Computed values

crystal & symmetry & method & remark & atomic volume [Å³ per atom] \\
\hline
Gd$_{5}$In & P4/mmm, no. 123 & HISS & doubtful: it relaxed to a cell whose proportions differ from the given one's by over 8% & 33.0 \\